Calculated properties

Zr$_5$Co$_{19}$P$_{12}$ in #189
functional: r2SCAN
Co–P nearest-neighbor distance: 2.08 Å
Zr–P nearest-neighbor distance: 2.74 Å

La$_2$Pd$_4$CuGe$_3$ in #115
functional: r2SCAN
CIELAB lightness L*: 74
color coordinate a*: 0.00
colour coordinate b*: 2
metric chroma C*$_{ab}$: 2

SrIrGa$_3$ in #107
functional: r2SCAN
R at λ = 450 nm: 52 %
R at λ = 550 nm: 67 %
R at λ = 633 nm: 71 %
R at λ = 650 nm: 72 %

Mg$_6$AuIn in #123
functional: r2SCAN
mean atoms-in-molecules (AIM) basin volume for Mg: 9.4 Å3
mean atoms-in-molecules (AIM) basin volume for Au: 56.0 Å3
mean atoms-in-molecules (AIM) basin volume for In: 51.5 Å3

LaFe$_2$Si$_2$ in #139
functional: r2SCAN
ε$_2$ at 3 eV excluding the intraband (Drude) term: 12
ε$_2$ at 5 eV excluding the intraband (Drude) term: 9.6

MgZr$_5$In$_4$ in #123
functional: r2SCAN
mean atoms-in-molecules (AIM) basin volume for Mg: 9.6 Å3
mean atoms-in-molecules (AIM) basin volume for Zr: 21.9 Å3
mean atoms-in-molecules (AIM) basin volume for In: 25.4 Å3

Li$_2$UTi$_2$S$_6$ in #12
functional: HSE06
calculated band gap: 0.90 eV

Ca$_2$MgZnN in #123
functional: r2SCAN
wavelength at the reflectance minimum: 570 nm
reflectance R(λ$_{dip}$): 24 %